We ran HSE06@PBE on trigonal elemental selenium and found that its computed energy gap is 1.70 eV. Experimentally, Se (P3121) has a band gap of 1.8 eV (298 K).